First-principles data

We ran PBEsol+D3(BJ) on MgAlBF$_8$ (space group Cm) and found that its volume is 12 A^3/atom.
We ran PBEsol+D3 on SiGeO$_4$ (space group I$\bar{4}$) (m/n superlattice, m = 1, n = 1) and found that its computed bandgap energy is 4.5 eV.
When Rb$_3$TlCl$_4$ (space group I4/mmm) is calculated with PET-OMat-S (machine-learned potential), the enthalpy of formation is -1.9 eV per atom.
We ran DFT (PBEsol) on MgLu$_3$O (space group Pm$\bar{3}$m) (lattice parameters set to MgLa$_3$O values) and found that its computed bandgap energy is 0.0 eV.